DFT results

Formula; Space group; System; Functional; Remark; Substitutional energy [eV]
tetragonal BeSiSb2; I-42d, No. 122; B dopant on a Si site, 1 in every 8 substituted; PET-OMat-S (machine-learned potential); -; 1.00
V3B2; P4/mbm; F substituting for B, 1 in 12; OFR2; doubtful: it includes the strain energy of another functional's geometry; 1.05
tetragonal Co2ZrSi2; I4/mmm, No. 139; Ga dopant on a Zr site, 1 in every 5 substituted; TM; doubtful: it includes the strain energy of another functional's geometry; 4.33
Y5Sn3; P63/mcm; As substituting for Sn, 1 in 12; PET-OMat-S (machine-learned potential); -; -0.67
monoclinic CuAlSSe; Cc, No. 9; As dopant on a S site, 1 in every 10 substituted; HSE06; doubtful: it includes the strain energy of another functional's geometry; 2.48
Ca3Cu4; R-3; Ag substituting for Cu (site 1 of 3), 1 in 16; HSE06; doubtful: it includes the strain energy of another functional's geometry; -0.31
orthorhombic In5GaSb6; Pmm2, No. 25; Cd dopant on an In site (site 1 of 3), 1 in every 20 substituted; PET-OMAD-S (machine-learned potential); -; 0.40
rock-salt ScSe; -; Cl dopant on a Se site, 1 in every 16 substituted; optB88-vdW; doubtful: it includes the strain energy of another functional's geometry; 0.83
monoclinic Cu2B2S3Se; C2, No. 5; Pd dopant on a Cu site, 1 in every 8 substituted; r2SCAN+D3(BJ)-ATM; -; 0.94
Ba4SrInAl5; P-6m2; La substituting for Ba (14-fold site), 1 in 12; vdW-DF3-opt2; doubtful: it includes the strain energy of another functional's geometry; -0.42
trigonal Zr3Fe2Cu2P4; P-3m1, No. 164; Hf dopant on a Zr site (next to 6 Cu and 6 P), 1 in every 9 substituted; r²SCAN; -; 0.45
rhombohedral Sr2FeAuO6; R-3, No. 148; La dopant on a Sr site, 1 in every 6 substituted; r2SCAN+rVV10; not the ground state; -2.82